DFT results

scheelite-type barium molybdate(101) surface | r²SCAN | surface formation energy 0.54 J/m^2
alpha-PbO2-type titanium dioxide(010) surface | r²SCAN | surface formation energy 1.11 J/m^2; vs expt.: TiO2 (rutile, P42/mnm): mean surface energy 2.2 J/m² (anhydrous surface)
Li2O11Ta4(10-17) surface (space group R-3c) | r²SCAN | surface formation energy 1.16 J/m^2
MgO2Zn(110) surface (space group Pmc2_1) | r²SCAN | surface formation energy 1.30 J/m^2